Simulation summary

1. Ag$_2$TaNb$_5$O$_{16}$ [P1]: r2SCAN+D3(BJ) (remark: doubtful: it includes the strain energy of another functional's geometry) E$_f$ -2.59 eV atom⁻¹
2. KYO2 [P63/mmc]: SevenNet-l3i5 (machine-learned potential) E$_f$ -2.75 eV atom⁻¹
3. RuNi$_2$Al$_2$Ge [I4/mmm]: r²SCAN E$_f$ -0.50 eV atom⁻¹
4. ordered Hf$_{0.75}$Zr$_{0.25}$Se$_2$ [P2/m]: LDA (remark: doubtful: it includes the strain energy of another functional's geometry) E$_f$ -1.20 eV atom⁻¹
5. ScTiAg [P4/nmm]: PET-OMAD-S (machine-learned potential) E$_f$ -0.11 eV atom⁻¹
6. Ba$_2$MgH$_6$ [P$\bar{3}$m1]: PBEsol+D3(BJ) E$_f$ -0.68 eV atom⁻¹
7. BaAgAl$_6$ [P4/mmm]: PBEsol+D3(BJ) (remark: doubtful: it includes the strain energy of another functional's geometry) E$_f$ -0.14 eV atom⁻¹
8. In2B2AsBi3 [C2]: r²SCAN E$_f$ 0.33 eV atom⁻¹